DFT results

In₂B₃N₅ (I4̄m2) (external pressure of 2 GPa) was studied in PBEsol, where its minimum optical phonon frequency ω_min at the Γ point (imaginary modes negative) equals 36.99 cm⁻¹. Within r2SCAN, Mg₂V₂O₇ (magnesium pyrovanadate) (C2/m) (remark: without LO-TO splitting) is found to have a highest optical phonon frequency at Γ of 932 cm⁻¹. Within r2SCAN+rVV10, ordered Cd₀.₂₅Zn₀.₇₅S₀.₂₅Te₀.₇₅ (R3m) is found to have a harmonic mean of the directional hole effective masses of 0.257 m_e. ordered Cd₀.₇₅Zn₀.₂₅Se (P4̄3m) was studied in AM05, where its heat of formation equals -0.60 eV per atom.